{"compound": "CaNi2Si2", "space_group": "I4/mmm", "system": "r2SCAN structure", "method": "LAK + Boltzmann transport with a constant relaxation time", "remark": "the same calculation in r2SCAN missed its lab check on Hall coefficients for a constant mean free path", "initial slope dρ_H/dB of the ordinary Hall resistivity for B ∥ a at 295 K (negative if electron-like) [×10⁻¹⁰ m³/C]": 1.10, "normal Hall coefficient at 295 K in a weak magnetic field parallel to c (negative for n-type conduction) [×10⁻¹⁰ m³/C]": 0.509, "ordinary ⟨RH⟩ (295 K, B → 0, orientation average) [×10⁻¹⁰ m³/C]": 0.900}
{"compound": "gas-phase reaction Ti(nBu)(NMe2)3 → TiH(NMe2)3 + C4H8", "system": "C4H8: 1-butene", "method": "PBE0-D3(BJ)//ωB97M-V", "remark": "not checked against measurements", "one-step enthalpic barrier at 298 K [kJ/mol]": 152.5}
{"compound": "cubic Sc₂O₃", "space_group": "#206", "system": "carbon-for-scandium substitution (C_Sc), 24d site, coordinated by 6 O at 2.12 Å on average, elemental reservoirs", "method": "HSE06 hybrid DFT", "remark": "a hybrid suits this metal reservoir poorly; not checked against measurements", "formation energy with the Fermi level at midgap [eV]": 8.71, "lowest-formation-energy charge state at midgap [e]": 1, "formation energy in the +1 charge state with the Fermi level at the valence band maximum [eV]": 5.85, "formation energy in the -1 charge state with the Fermi level at the valence band maximum [eV]": 13.65}
{"compound": "surface reaction SiH₃SiH₂SiH₂_ads → SiH₂SiH₂_ads + SiH₃_ads on C54 TiSi₂(111), Si termination", "method": "RPBE//rev-vdW-DF2", "remark": "not checked against measurements", "reaction energy with each species adsorbed separately [eV]": -0.20}
{"compound": "orthorhombic Si₂ON₂", "space_group": "#36", "system": "fluorine-for-oxygen substitution (F_O)", "method": "HSE06 hybrid DFT", "remark": "this charge state isn't settled", "closest fluorine–silicon distance, charge state -2 [Å]": 1.78, "F dopant offset from the lattice site at q = -2 [Å]": 1.57}
{"compound": "(101) surface of α-cristobalite SiO₂ with a single-silanol density of 4.9 nm⁻²", "system": "W atom (in F5W; bonded to 5 F, and to O of the surface) of the adsorbed product of the step O-H* + WF6 → O-WF5* + HF, coverage 0.61 × 10¹⁴ cm⁻²", "method": "r2SCAN on r2SCAN+rVV10 geometries", "remark": "the product may have lower forms", "ground-state q_Bader(W) [e]": 3.38}
{"compound": "H interstitial in amorphous In-Ga-O (In:Ga = 1:2)", "system": "180-atom supercell, sample 1", "method": "HSE06 (relaxed in HSE06) + transition-state theory with r2SCAN prefactors", "remark": "a learned potential made the glass; the activation energy is too high, to judge by measurements; the highest saddle's energy is only estimated", "log10(D [cm²/s]) (q = +1, T = 100 °C)": -20.5, "log10(D [cm²/s]) (q = +1, T = 200 °C)": -16.4, "log10(D [cm²/s]) (q = +1, T = 300 °C)": -13.7, "log10(D [cm²/s]) (q = +1, T = 400 °C)": -11.8}
{"compound": "amorphous InGaZnO_x (In/Ga/Zn molar ratio 1/1/2)", "system": "In atom (neighbours O at 2.07, 2.09, 2.14, 2.19 and 2.24 Å; nearest metal In at 3.04 Å), pristine structure from quench run 3", "method": "r2SCAN ΔSCF", "remark": "not checked against measurements; a learned potential made the glass", "In 3d core-level shift (CLS) from the mean In binding energy in the pristine film [eV]": 0.15}
{"compound": "m-ZrO₂ (110) slab in vacuum (P21/c, 8 cation layers)", "system": "per face and per 39 Å² cell: 3 O exchanged, each for 2 F", "method": "PBEsol on r2SCAN+rVV10 geometries", "remark": "not checked against measurements", "γ_surf (mean of both faces, relative to the crystal and free HF and H2O at 0 K) [J/m²]": -0.72, "formation energy relative to bulk monoclinic P21/c and gas-phase HF and H₂O at 0 K [meV per cation]": -216.0, "ΔE per O → 2 F exchange vs. the bare slab (HF in, H₂O out, negative if favorable) [eV]": -1.677, "absolute vacuum-level difference between the two surfaces [eV]": 0.00}
{"compound": "gas-phase ligand exchange Ti(N(CH3)2)4 + Si2H6 → TiH(N(CH3)2)3 + CH3N(CH3)SiH2SiH3", "method": "ωB97X-D3(BJ)", "d(Ti–H) of the new bond in the first product [Å]": 1.73, "Mayer bond order of the first product's new titanium–hydrogen bond": 0.92, "Hirshfeld charge of Ti in the first product [e]": 0.43, "newly formed Si–N bond distance in product 2 [Å]": 1.72, "second-product Mayer bond order for the newly created Si–N bond": 1.12, "Hirshfeld (stockholder) charge on the reaction-centre Si of the second product [e]": 0.26}
{"compound": "wurtzite BeO", "space_group": "#186", "system": "boron-for-beryllium substitution (B_Be), orientational average, B in an off-center position, net defect charge -1, free-carrier scattering omitted", "method": "r2SCAN + T-matrix and Boltzmann transport", "remark": "this method missed its lab check on dopants that give free carriers; the defect's scattering is probably a little low", "defect concentration for a 10% reduction in lattice thermal conductivity at 300 K [per cm³]": 5.1e+18, "defect concentration for a 50% reduction in lattice thermal conductivity at 300 K [per cm³]": 5.5e+19}
{"compound": "Mo(110) surface with a 1/2 ML (2×1) oxygen overlayer in threefold sites", "system": "surface Mo atom (bonded to H, O and 10 Mo, and to C of the adsorbate; 1.2 Å below the adsorbate-free surface's top heavy atom) beside reacted InMe3 (split into CH3In (on Mo) and 2 × CH3 (on Mo)), coverage 0.89 × 10¹⁴ cm⁻²", "method": "RPBE ΔSCF on r2SCAN+rVV10 geometries", "remark": "its lab check passed, but had no case like this; other products may be lower", "EB(Mo 3d5/2) (EF = 0, calibrated to one experimental line) [eV]": 228.02, "molybdenum 3d5/2 core-electron binding energy shift (ΔCEBE) from the same level in the substrate [eV]": 0.12}
{"compound": "reaction Ru(CH2CHCH2)2(cod)(g) + 6 HCHO(g) → Ru(s) + 7 C2H2(g) + 6 CO(g) + 10 H2(g)", "system": "cod: 1,5-cyclooctadiene", "method": "r2SCAN+rVV10//rev-vdW-DF2", "remark": "this method missed its lab check, putting depositions too far uphill", "electronic energy change of the reaction, ΔE [eV]": 20.89, "thermodynamic driving force as ΔG of reaction at 200 °C, each gas at 1 bar [eV]": 7.16, "thermodynamic driving force as ΔG of reaction at 300 °C, each gas at 1 bar [eV]": 4.82, "thermodynamic driving force as ΔG of reaction at 400 °C, each gas at 1 bar [eV]": 2.45}
{"compound": "hydrogenated amorphous carbon with 36 atomic percent hydrogen (simulated as C₉₆H₅₄)", "system": "one Xe atom, passing through the 21-membered carbon ring at one cell's bottleneck, centered 1.62 Å from the nearest atom of the glass before gas insertion, closest approach Xe to H 2.14 Å", "method": "transition-state theory on r2SCAN+rVV10", "remark": "not checked against measurements; the glass is a bond-switching model; uncertain by an order of magnitude or more; a real film may be far more permeable", "log10 P at 25 °C for that cell (dilute-gas permeability P in mol/(m·s·Pa))": -86.0, "log10 P at 200 °C for that cell (dilute-gas permeability P in mol/(m·s·Pa))": -59.5, "log10 P at 400 °C for that cell (dilute-gas permeability P in mol/(m·s·Pa))": -46.1}
{"compound": "CHCHCH/CoSi₂(111) (Si-terminated)", "method": "rev-vdW-DF2", "remark": "this method missed its lab check", "ΔE_form (ref. CH₄(g) and H₂(g)) [eV]": 3.20}
{"compound": "amorphous In-Ga-Zn oxide (In:Ga:Zn = 4:2:3)", "system": "O atom (bonded to 1 In, 1 Ga and 2 Zn; to 1 Ga and 2 Zn without the defect; 3.51 Å from the defect) at an O vacancy holding two H (charge +2; as one H on metal and a hydroxyl; the missing O was bonded to 3 In; nearest metals In at 2.1 Å, In at 2.5 Å, Zn at 2.8 Å, In at 2.9 Å and Zn at 3.4 Å)", "method": "r2SCAN meta-GGA", "remark": "not checked against measurements; a learned potential made the glass; without the cell's charged background, about 0.2 eV higher per unit of positive charge; with the core hole its sign may differ", "O 1s binding energy shift in the initial-state approximation, relative to the O mean in the pristine film [eV]": 0.77, "initial-state contribution to the O 1s binding energy shift, referenced to the same atom with no defect present [eV]": 0.86}
{"compound": "gas-phase reaction iPr-dad → CH3CH(CH3)NCHCHNH + CH3CHCH2", "system": "iPr-dad: 1,4-diisopropyl-1,4-diazabutadiene", "method": "ωB97M(2)//PBE0-D3(BJ)", "remark": "not checked against measurements", "molar enthalpy of reaction at 298 K [kJ/mol]": 97.0}
{"compound": "reaction Al(C2H5)2(Cp)* → Al(C2H5)(Cp)* + C2H5* on Al-terminated θ-CuAl2(001)", "method": "optB88-vdW//rev-vdW-DF2", "remark": "this method puts whole depositions too far uphill; a bond is so stretched that an adsorbate may be little more than its pieces", "reaction energy with each species adsorbed separately [eV]": -0.44}
{"compound": "anatase cell of 8 TiO₂ units with 1 La and 1 Ta occupying Ti positions", "system": "most stable arrangement identified, P1 cell fully relaxed at 0 GPa", "method": "r2SCAN+rVV10", "remark": "not checked against measurements", "calculated Eg [eV]": 2.62}
{"compound": "an isolated pair of neutral Mg and Nb atoms", "system": "lowest electronic state found, spin-unrestricted", "method": "scalar-relativistic r2SCAN", "remark": "spin-contaminated, so the true ground state's may differ", "net unpaired electron count at an internuclear distance of 2.6 Å": 5}
{"compound": "InGaZnO4 (R3m) with Ta on 25% of the In sites (3.1×10²¹ cm⁻³)", "system": "crystal with Ga and Zn in separate layers, periodic array of neutral dopants, at the undoped r2SCAN lattice, no spin-orbit coupling", "method": "r2SCAN meta-GGA", "remark": "not checked against measurements; its carriers are neither clearly free nor bound", "net magnetisation per impurity atom [μ_B]": 0.95, "μ(Ta) [μ_B]": 0.68, "magnetic moment on the atoms neighboring Ta [μ_B]": -0.02}
{"compound": "fragmentation of adsorbed Al(C₂H₅)₂(CH₃) into Al(C₂H₅)(CH₃) and C₂H₅ adspecies on Al-terminated Al₃Ta(110)", "method": "RPBE//rev-vdW-DF2", "energy barrier for the surface reaction from the adsorbed initial state [eV]": 0.15, "transition-state energy referenced to the vapor-phase reactant [eV]": 0.01}
{"compound": "Ta at the Cu/β-Si₃N₄ coincidence phase boundary, (111) plane of Cu against (0001) plane of β-Si₃N₄", "system": "Γ = 1/0.50 atoms/nm², 9:1 interface supercell, twisted by 0°, Si₃N₄ lattice strained -0.3% and -0.3%", "method": "RPBE", "remark": "not checked against measurements; an idealized interface, with no sites tried inside the Si3N4", "solute binding energy at the most stable site relative to a substitutional site in bulk Cu, negative if bound [eV]": -0.79}
{"compound": "reaction CNH* → NH* + C* on Sc/Si-terminated ScSi(010) (axes c < a < b)", "method": "rev-vdW-DF2", "remark": "this method missed its lab check; the program warned about an electronic state", "energy barrier for the surface reaction from the adsorbed initial state [eV]": 1.18}